Calculated properties

| crystal | space group | case | method | remark | result |
|---|---|---|---|---|---|
| cubic BaLa₂O₄ | Fd3̄m | Nd(La) center, 1 in 8 | HSE06 | - | calculated energy gap between occupied and unoccupied states 4.433 eV; net μ_spin per cell 3 μ_B; highest spin moment of any atom 2.898 μ_B |
| In2S | P31m | (10-10) surface, 17.1 Å film | BEEF-vdW | doubtful: it includes the strain energy of another functional's geometry | surface energy 0.29 J/m^2 |
| Ti2Rh6B | Fm-3m | (111) surface, 4.5 Å film | r2SCAN | - | near-Fermi-level density of states (DOS, window half-width ≈ 0.2 eV) 1.262 states/eV per atom |
| trigonal Al₂Cs₂O₇Sb₂ | P3̄m1 | Rb(Cs) center, 1 in 6 | revM11 | - | calculated largest spacing between adjacent energy levels near the Fermi level 9.794 eV; calculated energy gap between occupied and unoccupied states 9.794 eV |
| rhombohedral Ni₃Pt | R3̄m | (101̄0) face, 6.0 Å film | r2SCAN | - | workfunction 4.80 eV |
| AuIn2 | Fm-3m | - | MVS | - | near-Fermi-level density of states (DOS, window half-width ≈ 0.4 eV) 0.319 states/eV per atom |
| LaRh6Sn4 | P-6m2 | Pb substituting for Sn (9-fold site), 1 in 12 | r2SCAN | - | cell parameter a 7.599 angstrom; c-axis lattice parameter 4.085 angstrom; doped-site bond distance d_avg, averaged over the 9 nearest neighbours 2.709 angstrom; ΔV_atom/V_atom 0.657 % |
| monoclinic Sn₂Sr₃Zn₂ | C2/m | Ca(Sr) center (12-fold site), 1 in 15 | r2SCAN+rVV10 | - | substitutional energy 0.19 eV |
| monoclinic GdKO₃Pd | C2/m | (100) face, 6.3 Å film | HSEsol | - | calculated band gap 2.30 eV |
| hexagonal Ba₄O₉Ta₂ | P6₃/m | H(O) center (5-fold site), 1 in 18 | MN15-L | - | net μ_spin per cell 1 μ_B; highest spin moment of any atom 0.288 μ_B |
| trigonal ordered MgSe₀.₅Te₀.₅ | P3m1 | (112̄0) face, 11.0 Å film | HISS | - | calculated band gap 3.64 eV |
| tetragonal AsSTh | P4/nmm | V(As)⁰ center, 24-atom cell, from the pure elements | PET-MAD-S 1.6 (machine-learned potential) | - | E_form 1.82 eV |
| Nb2Ni | I4/mcm | - | PBEsol | - | K0 208 GPa |
| orthorhombic GeSi₂ | Pmna | Al(Si) center (next to 4 Si), 1 in 16 | SOGGA | - | substitutional energy 0.91 eV |
| K2CaMgAs2 | P-4m2 | Sn substituting for As, 1 in 8 | MACE-MPA-0 (machine-learned potential) | - | substitutional energy 1.65 eV |
| orthorhombic CoGeTe | Pbca | Te(Ge)⁰ center, 24-atom cell | optPBE-vdW | doubtful | net μ_spin per cell 0.329 μ_B; highest spin moment of any atom 0.095 μ_B |